Computed values

* monoclinic C11H10Cl2N2 (Cc, no. 9): r²SCAN+rVV10 shifted to the HSE06 gap refractive index at long wavelengths 1.84, electronic permittivity 3.40, refractive index at 589 nm 1.92, birefringence at long wavelengths 0.147, birefringence at 589 nm 0.176, Abbe number 15
* cubic Nb6RuIn (Pm-3, no. 200): r²SCAN interband ε2 (0.5 eV) 106, interband ε2 (0.75 eV) 64, interband ε2 (1 eV) 58, interband ε2 (1.25 eV) 67, interband ε2 (1.5 eV) 59, interband ε2 (2 eV) 29
* rhombohedral Ce3Pt4 (R-3, no. 148): r²SCAN electrons per atom (filled shells, Ce 5d) 2.1, band centre from the Fermi level (filled shells, Ce 5d) -3.14 eV, electrons per atom (filled shells, Ce 4f) 1.2, band centre from the Fermi level (filled shells, Ce 4f) -0.54 eV, electrons per atom (filled shells, Pt 5d) 8.9, band centre from the Fermi level (filled shells, Pt 5d) -3.34 eV
* cubic AlCr2Te4 (Fd-3m, no. 227): r²SCAN+rVV10 theoretical band gap with spin-orbit coupling 0.00 eV
* C6H6N4O (P21/c): HSE06 theoretical least direct gap 2.91 eV, theoretical band gap with spin-orbit coupling 2.91 eV
* monoclinic Sm5Ru2O12 (C2/m, no. 12): r²SCAN volume 13.9 Å³ per atom
* Sr2PtAuN (P4/mmm): r²SCAN states at the Fermi level 0.37 per eV per atom
* orthorhombic Ag2V3SeS6 (Amm2, no. 38): r²SCAN mean Bader charge (Ag) 0.41 e, mean Bader charge (V) 1.46 e, mean Bader charge (Se) -0.17 e, mean Bader charge (S) -0.84 e
* hexagonal Sc3Cu4Ge2 (P-62m, no. 189): r²SCAN energy of formation -0.56 eV per atom
* hexagonal RbCeSe2 (P63/mmc, no. 194): r²SCAN+rVV10 shifted to the HSE06 gap refractive index at long wavelengths 2.06, electronic permittivity 4.26, refractive index at 589 nm 2.13, birefringence at long wavelengths 0.092, birefringence at 589 nm 0.109, Abbe number 22
* monoclinic Cs2BaCeO4 (P2/m, no. 10): r²SCAN mean Bader charge (Cs) 0.80 e, mean Bader charge (Ba) 1.51 e, mean Bader charge (Ce) 2.27 e, mean Bader charge (O) -1.34 e
* monoclinic TiNb3Mo (Cm, no. 8): r²SCAN nearest neighbours (Nb–Mo) 2.74 Å, nearest neighbours (Ti–Mo) 2.75 Å, nearest neighbours (Nb–Nb) 2.78 Å
* monoclinic LiNpClF4 (C2/m, no. 12): r²SCAN electron mass (along a) 10 m_e, electron mass (along b) 17 m_e
* tetragonal ZnMnGa4S8 (P-4, no. 81): r²SCAN bulk modulus 48 GPa
* BaZrBi2 (R-3m): r²SCAN+rVV10 interband ε2 (3 eV) 10, interband ε2 (5 eV) 7.3
* triclinic Ba3Bi2O6 (P-1, no. 2): r²SCAN elastic constant (C24) 6.0 GPa, elastic constant (C25) 1.2 GPa, elastic constant (C26) 1.6 GPa, elastic constant (C34) 2.5 GPa, elastic constant (C35) 1.9 GPa, elastic constant (C36) 1.4 GPa
* C9H14N4NiS4 (P-1): HSE06 theoretical least direct gap 3.37 eV, theoretical band gap with spin-orbit coupling 3.28 eV
* cubic NaAu3ZrSe4 (P-43m, no. 215): r²SCAN+rVV10 nearest neighbours (Zr–Se) 2.56 Å, nearest neighbours (Au–Se) 2.64 Å, nearest neighbours (Na–Se) 2.80 Å
* monoclinic Li3CuF7 (Cm, no. 8): r²SCAN mean Bader charge (Li) 0.92 e, mean Bader charge (Cu) 1.81 e, mean Bader charge (F) -0.65 e
* trigonal Ta3Mn8Al (P3m1, no. 156): r²SCAN nearest neighbours (Mn–Mn) 2.36 Å, nearest neighbours (Mn–Al) 2.81 Å, nearest neighbours (Ta–Mn) 2.81 Å
* cubic PaPt5 (F-43m, no. 216): r²SCAN energy of formation -0.81 eV per atom
* triclinic C10H11ClN2OS (P-1, no. 2): r²SCAN+rVV10 shifted to the HSE06 gap refractive index at long wavelengths 1.77, electronic permittivity 3.13, refractive index at 589 nm 1.81, birefringence at long wavelengths 0.172, birefringence at 589 nm 0.189, Abbe number 24
* monoclinic Cr3Mn3P2 (C2, no. 5): r²SCAN mean Bader charge (Cr) 0.47 e, mean Bader charge (Mn) 0.50 e, mean Bader charge (P) -1.45 e
* KLi2TlF6 (R3): r²SCAN electrons per atom (filled shells, K 3p) 6.0, band centre from the valence band top (filled shells, K 3p) -8.97 eV, electrons per atom (filled shells, Tl 6s) 0.7, band centre from the valence band top (filled shells, Tl 6s) -4.30 eV, electrons per atom (filled shells, Tl 6p) 0.5, band centre from the valence band top (filled shells, Tl 6p) -2.17 eV